ZnMgY4S8 (F-43m) / PBEsol / incompressibility: 69 GPa
Al3ScGa4P8 (Fmm2) / PET-MAD-S 1.6 (machine-learned potential) / incompressibility: 78 GPa
Al10GaInN6P6 (P1) / SevenNet-0 (machine-learned potential) / incompressibility: 94 GPa
Ga4AlAs5 (Imm2) / PET-OMAD-S (machine-learned potential) / incompressibility: 64 GPa
GaAlFe4O8 (F-43m) / PET-OMat-S (machine-learned potential) / incompressibility: 144 GPa
Co2Fe2Mn (C2/m) / MEAM (force field) (remark: doubtful: it relaxed to a cell whose proportions differ from the given one's by over 8%) / incompressibility: 190 GPa
HfNF (P-1) / PBE / incompressibility: 106 GPa
MgZnSnGeO6 (R3) / SevenNet-0 (machine-learned potential) / incompressibility: 141 GPa
Ga6PN5 (P31m) / PBEsol / incompressibility: 161 GPa
MoW3B8 (P3m1) / PET-MAD-S 1.6 (machine-learned potential) / incompressibility: 265 GPa
RuWO4 (Cmmm) / PBEsol / incompressibility: 281 GPa
Pd3Pt2 (Immm) / MACE-MPA-0 (machine-learned potential) / incompressibility: 192 GPa
Co9NbTa2 (P-3m1) / PET-OMat-S (machine-learned potential) / incompressibility: 217 GPa
Nb3TaN4 (P-6m2) / PBEsol / incompressibility: 348 GPa
Ga3Al2NP4 (R3m) / SevenNet-0 (machine-learned potential) / incompressibility: 84 GPa
Ta6CN2 (P312) / PBE / incompressibility: 280 GPa
IrPdGe (Pm) / PET-OMat-S (machine-learned potential) / incompressibility: 180 GPa
Nb5TaP6 (Imm2) / PET-MAD-S 1.6 (machine-learned potential) / incompressibility: 170 GPa
TaNbP2 (Imm2) / PBE / incompressibility: 198 GPa
AlGaB2N4 (P3m1) / PBE / incompressibility: 235 GPa
NiPdFeMn (Pmm2) / PET-OMat-S (machine-learned potential) / incompressibility: 145 GPa
PbSnSr2O6 (Fm-3m) / MACE-MPA-0 (machine-learned potential) / incompressibility: 129 GPa
Pd3Pt2NiSi3 (Pm) / MACE-MPA-0 (machine-learned potential) / incompressibility: 184 GPa
V2CO (R-3m) / SevenNet-l3i5 (machine-learned potential) / incompressibility: 227 GPa
Al3GaSb4 (P-43m) / PET-OMat-S (machine-learned potential) / incompressibility: 49 GPa
MoWN2 (Pmc21) / PET-OMat-S (machine-learned potential) / incompressibility: 327 GPa
AgKLi2F4 (I-4) / PET-MAD-S 1.6 (machine-learned potential) / incompressibility: 45 GPa
Ag3TlSe2 (C2/m) / MACE-MPA-0 (machine-learned potential) / incompressibility: 31 GPa
cubic SrTiO3 (Pm-3m) / PET-OMat-S+D3(BJ) (machine-learned potential) / incompressibility: 175 GPa [experiment: bulk modulus = 174.1 GPa (adiabatic)]
zinc-blende boron phosphide (F-43m) / SevenNet-0 (machine-learned potential) / incompressibility: 185 GPa [experiment: bulk modulus = 169 GPa]
MoWSe4 (P-6m2) / MACE-MPA-0+D3(BJ) (machine-learned potential) / incompressibility: 61 GPa
In2PAs (I-42d) / PBEsol / incompressibility: 62 GPa